Calculated properties

- TaK₂SbO₆ [Fm3̄m]: PBEsol (remark: without LO-TO splitting) highest Γ-point phonon frequency 868 cm^-1
- TaTiC₂ [Pmmn], under uniaxial strain of +0.8% in the [100] direction: r²SCAN (remark: without LO-TO splitting) highest Γ-point phonon frequency 667 cm^-1
- IrSe2 [P-3m1], +1.2% biaxial strain in the (0001) plane: PBE+D3(BJ) (remark: without LO-TO splitting) highest Γ-point phonon frequency 216 cm^-1
- Mo₃W₄Ta [Cmmm]: PET-OMat-S (machine-learned potential) (remark: without LO-TO splitting) highest Γ-point phonon frequency 233 cm^-1